DFT results

When P substituting for C (site 1 of 3) in a sheet of PbSi3C3Sn (16.7% P) is calculated with vdW-DF (remark: doubtful), the work function φ is 3.95 eV.
We ran LDA on an ultrathin sheet of ScSbSe2Te in R3m (2 ML) (remark: doubtful) and found that its work function φ is 5.75 eV.
We ran WC on a (100) film of ZrTiSi2 (about 8 Å thick (on the ordered crystal's own axes)) and found that its work function φ is 3.77 eV.
When the (11-20) face of alpha-NiS (6.8 Å thick layer) is calculated with PBEsol, the work function φ is 4.99 eV.
We ran PBEsol on the (11-20) face of Sn2AuPd in P-3m1 (6.2 Å thick layer) and found that its work function φ is 4.27 eV.
We ran PBEsol on the (100) face of orthorhombic PdGe (8.6 Å thick layer) and found that its work function φ is 4.67 eV.
When the (10-10) face of ordered Ba2Hg0.5Cd0.5Sn in R-3m (6.9 Å thick layer) is calculated with PBE, the work function φ is 2.71 eV.
When an As_S^0 center (site 2 of 3) in a sheet of ordered As2S1.5Se1.5 (30-atom simulation cell) is calculated with PBE (remark: doubtful), the work function φ is 5.08 eV.